DFT results

Formula & System & Theory & Remark & Result \\
\hline
I-precovered (5.9 atoms/nm²), Si-terminated C54-TiSi$_{2}$(111) with adsorbed SiH$_{2}$Cl$_{2}$ & surface cell area 1.36 nm² & rev-vdW-DF2 & this method missed its lab check on clean surfaces; the surface itself rearranges; the layer rearranges into a lower form than its reference & adsorption energy (negative if bound) -0.40 eV \\
AlH$_{2}$(CH$_{2}$CHCH$_{2}$)* on Al-terminated Ni$_{2}$Al$_{3}$(10-11) & - & rev-vdW-DF2 & this method missed its lab check & adsorption energy (negative if bound) -2.66 eV; formation energy (against Al(s), CH4(g) and H2(g)) 1.44 eV \\
Al(Me-amd)Cl2 adsorbed on Al/Cu-terminated η2-CuAl(001) (axes b < c < a) & Me-amd: N,N'-dimethylacetamidinate & optB88-vdW//rev-vdW-DF2 & the same calculation in rev-vdW-DF2 missed its lab check & adsorption energy (negative if bound) -2.18 eV; formation energy (against Al(s), CH4(g), NH3(g), HCl(g) and H2(g)) -1.59 eV \\
SiH2(NEt2)2 adsorbed on hydroxylated β-Ga2O3(010), with 5.8 terminal OH and 5.8 bridging OH per nm² & coverage 0.49 per nm², intact & ωB97M-V//r2SCAN+rVV10 & not checked against measurements; at best metastable, as a reacted form is lower in r2SCAN+rVV10 & adsorption energy (negative if bound) -1.17 eV \\